Calculated properties

formula, symmetry, case, functional, remark, E(−/0) - E_VBM [eV], E_CBM - E(−/0) [eV]
Cu2GaAlO4, #164, Cu monovacancy, r2SCAN with HSE06 band edges, -, 0.16, 2.73
MgHgZn2Se4, I-42m, N on Se's site, r2SCAN+rVV10 with HSE06 band edges, further charges may be stable, 0.12, 1.85